Computed values

HSE06 gives Sb on Ge's site next to a vacancy of Ge in diamond-cubic Ge (Fd-3m) (at the measured lattice, charge 0, spin 1/2, about Cs symmetry, nucleus: Ge with 3 Ge at 2.47 to 2.57 Å, 3.64 Å from the atom with the most spin, mean of 2 alike) a net spin on the atom (in its Voronoi cell) of 0.016 electrons, a net s spin on the atom (in its PAW sphere) of 0.004 electrons and a net d spin on the atom (in its PAW sphere) of 0.002 electrons.